We ran SevenNet-0 (machine-learned potential) on Co2Fe2Ni3Pt (Pmm2) and found that its frequency of the lowest Γ-point optical mode (negative values denote imaginary frequencies) is 78.34 1/cm.

We ran DFT-PBEsol on ordered GaAs0.75P0.25 (P-43m) (remark: doubtful: the pseudopotential, basis or grid may have caused an error) and found that its frequency of the lowest Γ-point optical mode (negative values denote imaginary frequencies) is 138.7 1/cm.

We ran DFT-PBEsol on tetragonal BaO3Ti (ε_biax = +1.5% in the (001) plane) and found that its frequency of the lowest Γ-point optical mode (negative values denote imaginary frequencies) is -212.8 1/cm, its ⟨ε_∞⟩ is 6.475 and its static refractive index n(0) averaged over directions is 2.545. Measurements on unstrained BaO3Ti (P4mm) find an electronic permittivity of 5.76 (approximate, square of visible refractive index 2.4) and a refractive index of 2.365 (at 546 nm).

When a two-dimensional (2D) nanosheet of MoTe2 is calculated with DFT-PBE, the frequency of the lowest Γ-point optical mode (negative values denote imaginary frequencies) is 111.7 1/cm.